[vdW-DF2] Cs₂Li₂ZrSe₄ in #21, As-for-Se substitution (AsSe), 1 in 16 (remark: doubtful: it includes the strain energy of another functional's geometry): substitution energy = 2.41 eV
[DFT-LDA] Sc₃PtAu₂In₃ in #157, Zn-for-In substitution (ZnIn), 1 in 9 (remark: doubtful: it includes the strain energy of another functional's geometry): substitution energy = 0.38 eV
[r2SCAN meta-GGA] AgAsO3 in R-3, Li substituting for Ag, 1 in 8: substitution energy = -3.31 eV
[PET-OMAD-S (machine-learned potential)] MgCdSSe in Pm, As substituting for S (next to 3 Cd and 1 Mg), 1 in 8: substitution energy = 2.26 eV
[r2SCAN meta-GGA] ZrPd₅Zn₄ in #123, Hg-for-Zn substitution (HgZn) (site 2 of 2), 1 in 16: substitution energy = 1.18 eV
[r2SCAN meta-GGA] Rh₂CuSi in #225, Ni-for-Cu substitution (NiCu), 1 in 8: substitution energy = 0.28 eV
[r2SCAN meta-GGA] Ba₂GeAs₂ in #14, S-for-As substitution (SAs) (site 2 of 2), 1 in 16 (remark: doubtful: a missing or small moment may come from starting with too little spin, or none): substitution energy = -0.73 eV
[MACE-MPA-0 (machine-learned potential)] AgCu₅P in #123, Te-for-P substitution (TeP), 1 in 4 (remark: doubtful: it relaxed to a cell whose proportions differ from the given one's by over 8%): substitution energy = 1.20 eV
[vdW-DF3-opt1] WRh₃ in #194, Sn-for-W substitution (SnW), 1 in 6 (remark: doubtful: it includes the strain energy of another functional's geometry): substitution energy = 0.12 eV
[HSE06 hybrid DFT] Al₃PAs₂ in #119, Zn-for-Al substitution (ZnAl) (next to 2 As and 2 P), 1 in 15 (remark: doubtful: it includes the strain energy of another functional's geometry): substitution energy = 1.86 eV
[r2SCAN meta-GGA] Hf2TiNbSi8 in Pm, Sc substituting for Hf (site 1 of 2), 1 in 4: substitution energy = -0.20 eV
[r2SCAN meta-GGA] HfTeSe₄, Cl-for-Se substitution (ClSe) (next to 2 Hf and 1 Te) in a sheet, 1 in 24 (remark: doubtful): substitution energy = -0.26 eV